reaction HCl* → Cl* + H* on Al/Ni-terminated NiAl(110) precovered with 8.5 O per nm², in-plane cell area 0.94 nm²
functional: RPBE//rev-vdW-DF2
remark: not checked against measurements; the surface itself rearranges; the layer rearranges into a higher form than its reference, and a lower one may exist
reaction energy E_rxn, non-interacting separate adsorbates: -0.33 eV

clean tungsten (110) surface, reaction HfCpCl3 → Hf(C5H5)Cl2* + Cl* (HfCpCl3 = trichloro(cyclopentadienyl)hafnium) at a full inhibitor layer of acetic acid (bound by AcOH → C2H3O2* + ½ H2; 7.4 per nm²), less one molecule per cell,, A = 1.48 nm² per cell
functional: r2SCAN+rVV10
remark: not checked against measurements; a product has no bond to the surface, and might desorb; the inhibitors move aside, over an unknown barrier
reaction energy with the products still adsorbed, referenced to the separated reactants: 1.23 eV

Al(acac)Cl* → Al(acac)* + Cl* on the Al/Co-terminated CoAl(110) surface, acac: acetylacetonate
functional: optB88-vdW//rev-vdW-DF2
remark: this method puts whole depositions too far uphill; the program warned about an electronic state
reaction energy E_rxn, non-interacting separate adsorbates: 0.16 eV

otherwise hydrogen-covered (000-1) face of 4H-SiC with bilayer steps, reaction PH2* → PH* + H* (decomposition of an adsorbed fragment; the group's H moves to a surface Si atom that is two bonds from its site) at two neighbouring atoms of a step's edge (Si-PH2 and bare Si), A = 2.62 nm² per surface cell
functional: rev-vdW-DF2//r2SCAN+rVV10
remark: not checked against measurements
energy of the products relative to the reactants: -0.24 eV

CH3CC* dissociation into CH2CC* + H* on ScSi(010) (Sc/Si termination, c < a < b setting)
functional: optB88-vdW//rev-vdW-DF2
remark: not checked against measurements
reaction energy E_rxn, non-interacting separate adsorbates: -0.22 eV

α-cristobalite SiO2(101) with 4.9 single silanols per nm², reaction O-Hf(OEt)3* → O-HfH(OEt)2* + MeCH=O (β-hydride elimination; following O-H* + Hf(OEt)4 → O-Hf(OEt)3* + EtOH; the grafted Hf is bonded to one O and one OH of the surface), 1.63 nm² cell
functional: rev-vdW-DF2//r2SCAN+rVV10
remark: not checked against measurements
reaction energy with products at infinite separation: 2.68 eV
energy change of reaction up to the adsorbed products: 1.86 eV
desorption energy E_des (gaseous product): 0.82 eV

reaction Sc(MeCp)2* + H* → Sc(MeCp)* + MeCpH* on Al/Sc-terminated Al3Sc(111), MeCpH: 1-methylcyclopentadiene
functional: optB88-vdW//rev-vdW-DF2
remark: this method puts whole depositions too far uphill
reaction energy E_rxn, non-interacting separate adsorbates: 0.75 eV

Nb(110) whose terrace holds 0.8 Br atoms per nm², etch step *NbBr4 + *Br → NbBr5(g) (the Nb is an adatom, and takes Br from the terrace), surface area of 1.23 nm² per cell
functional: RPBE//r2SCAN+rVV10
remark: not checked against measurements; its electronic state is in doubt
energy of reaction forming the adsorbed product, lowest-energy structure found: 0.65 eV
desorption energy of the gaseous product from its lowest adsorbed form found: 4.54 eV

decomposition of surface-bound NHNH to 2 surface-bound NH fragments on the Rh(211) facet
functional: optB88-vdW//rev-vdW-DF2
remark: not checked against measurements
reaction energy E_rxn, non-interacting separate adsorbates: -1.10 eV

acac-release step SiH3OC(CH3)(CHC(CH3)(O))* ⟶ acac* + SiH3* at the Mo(111) surface, acac: acetylacetonate
functional: RPBE//rev-vdW-DF2
remark: not checked against measurements; a lower, chelated state may have been missed
reaction energy E_rxn, non-interacting separate adsorbates: -1.76 eV

the reaction Me-amd* + HI* → HMe-amd* + I* on Ru(0001), HMe-amd: N,N'-dimethylacetamidine, Me-amd: N,N'-dimethylacetamidinate
functional: rev-vdW-DF2
remark: not checked against measurements
reaction energy E_rxn, non-interacting separate adsorbates: -2.07 eV

the reaction SiF3I* → SiF3* + I* on Mo/Si-terminated tetragonal MoSi2(110)
functional: rev-vdW-DF2
remark: not checked against measurements
reaction energy E_rxn, non-interacting separate adsorbates: -1.43 eV

amorphous Si3N4 with 4.3 NH2 and 4.3 NH per nm², reaction [CH3O3S]* + HfCl4 → Cl* + [CH3O3S]HfCl3 at a full inhibitor layer of methanesulfonic acid (bound by MeSO3H + NH2* → CH3SO3* + NH3; 3.4 per nm²), 1.16 nm² cell
functional: HSE06-D3(BJ)//r2SCAN+rVV10
remark: not checked against measurements; its edge-sharing tetrahedra may be unusually reactive; one patch of a glass that a learned potential made; the slab has a lower form
reaction energy with the products still adsorbed, referenced to the separated reactants: -0.64 eV
reaction energy from the separated reactants to the separated products: 0.46 eV

Si(100)-(2×1), with one H on each dimer atom, reaction Si-H* + Ru(EtCp)(dmpd) → Si-Ru(dmpd)* + EtCpH (with further changes of bonds; Ru(EtCp)(dmpd) = (2,4-dimethylpentadienyl)(ethylcyclopentadienyl)ruthenium), 1.18 nm² cell
functional: optB88-vdW//r2SCAN+rVV10
remark: not checked against measurements
reaction energy with the products still adsorbed, referenced to the separated reactants: 0.03 eV

scission of surface-bound CHCHCHCH into surface-bound CHCHCH and CH on the Al termination of θ-CuAl2(001)
functional: r2SCAN+rVV10//rev-vdW-DF2
remark: not checked against measurements
reaction energy E_rxn, non-interacting separate adsorbates: -0.69 eV

hydroxylated m-ZrO2(-111) with 4.5 bridging OH/nm², reaction Ru(tmm)(CO)3 → Ru(tmm)(CO)2* + CO (Ru(tmm)(CO)3 = tricarbonyl(trimethylenemethane)ruthenium), A = 1.33 nm² per cell
functional: ωB97M-V//r2SCAN+rVV10
remark: not checked against measurements
reaction energy with the products still adsorbed, referenced to the separated reactants: 0.19 eV
reaction energy from the separated reactants to the separated products: 0.23 eV
desorption energy E_des of the gas-phase product: 0.05 eV